Calculated properties

The complex formed by an iron atom occupying a gallium lattice site and a sulfur atom occupying a nitrogen lattice site in GaN (charge +1, spin 5/2, about C3v symmetry, nucleus: Ga with 4 N at 1.94 to 1.98 Å, 4.77 Å from the atom with the most spin) was studied in DD-PBE0 on HSE06 geometries, where its CQ(⁶⁹Ga) equals 8.40 MHz and its local spin population from Voronoi analysis equals 0.005 electrons. Within PBEsol on r2SCAN geometries, an iron substitutional in Ta in P4_2/mnm (most favorable crystallographically distinct site) is found to have a Fe magnetic moment of 0 μ_B. Within HSE06 on r2SCAN+rVV10 geometries, P42/nmc tetragonal Hf0.5Zr0.5O2, Y on 12.5% of cation sites, compensating O vacancies on 3.12% of O sites (lattice-matched to the polar phase's (111) plane under 0% biaxial strain, own minimum-energy orientation, cation disorder from a single Hf14Zr14Y4O62 SQS) (remark: not checked against measurements; the tetragonal cell is distorted, and is tetragonal only on average) is found to have a ΔE_HOMO relative to the polar Pca2_1 film, aligned at the anions of -0.06 eV and a conduction-band-minimum shift from the polar Pca21 film's value, anion-aligned of 0.08 eV. Within r2SCAN with semicore states, an In atom (bonded to 5 O at 2.03 to 2.26 Å) in amorphous In-Ga oxide (In:Ga = 3:1) (defect-free, quenched sample 6) (remark: such values missed their lab check, which had only other elements; a learned potential made the glass) is found to have a ¹¹⁵In quadrupolar coupling constant C_Q of -282 MHz.